According to r2SCAN+rVV10, LiMnO₄·3H₂O (P6₃mc, #186) has a B/G of 1.68, a speed of longitudinal sound waves of 4.74 km/s, a transverse sound velocity of 2.73 km/s, a Debye-averaged speed of sound of 3.03 km/s, a Debye temperature TD of 438 K and a κ_min of 1.3 W/m·K.

At the r2SCAN+rVV10 level, Co₃RhSe₈ (cobalt rhodium selenide) (C2/m, #12) shows a 450 nm reflectance of 50 %, a 550 nm reflectance of 50 %, a 633 nm reflectance of 48 % and a 650 nm reflectance of 47 %.

At the r2SCAN level, SrEuTiO4 (I4mm) shows a magnetization M of 0.00 μB per atom.

At the r2SCAN+rVV10 level, C₇H₅CuN₄S (P2₁/c, #14) shows a calculated electronic band gap of 1.57 eV.

According to r2SCAN+rVV10, Tl3DyBi2Se6 (C2/m) (remark: 4f levels left out) has a calculated minimum direct band gap of 1.38 eV.

At the r2SCAN+rVV10 level, C16H14O5 (P21) shows a C 2p PDOS per atom integrated over occupied states of 2.7, a band center ε_2p − E_VBM of occupied C states of -4.32 eV, a H 1s PDOS per atom integrated over occupied states of 0.6, a band center ε_1s − E_VBM of occupied H states of -5.27 eV, an O 2p PDOS per atom integrated over occupied states of 4.5 and a band center ε_2p − E_VBM of occupied O states of -4.06 eV.

At the r2SCAN level, Pd₆Ag₅S (palladium silver sulfide) (Immm, #71) shows an atomic volume of 15.9 Å3/atom.

At the r2SCAN level, BaPt3 (R-3m) shows a volume-normalised absorption cross-section of a small spherical particle in water over 400–700 nm of 18 μm²/μm³ and a volume-normalised absorption cross-section of a small spherical particle in water over 700–1350 nm of 2.8 μm²/μm³.

At the r2SCAN level, Fe₁₅GaGe₄ (iron gallium germanide) (P4/mmm, #123) shows an elastic constant C11 of 211 GPa, an elastic constant C12 of 138 GPa, an elastic constant C13 of 142 GPa, an elastic constant C33 of 213 GPa, an elastic constant C44 of 115 GPa and an elastic constant C66 of 112 GPa.

At the r2SCAN level, LaRuIrP₂ (lanthanum ruthenium iridium phosphide) (I-4m2, #119) shows a bulk elastic modulus of 136 GPa.

At the r2SCAN level, the Ti-V-Co compound TiV₂Co₉ (P4/mmm, #123) shows an ε2 at 0.5 eV excluding the intraband (Drude) term of 39, an ε2 at 0.75 eV excluding the intraband (Drude) term of 35, an ε2 at 1 eV excluding the intraband (Drude) term of 37, an ε2 at 1.25 eV excluding the intraband (Drude) term of 45, an ε2 at 1.5 eV excluding the intraband (Drude) term of 44 and an ε2 at 2 eV excluding the intraband (Drude) term of 47.

At the r2SCAN+rVV10 level, Na₂LiIBr₆ (P1, #1) shows a first-neighbor distance r(Li–Br) of 2.48 Å, a first-neighbor distance r(I–Br) of 2.64 Å and a first-neighbor distance r(Na–Br) of 2.76 Å.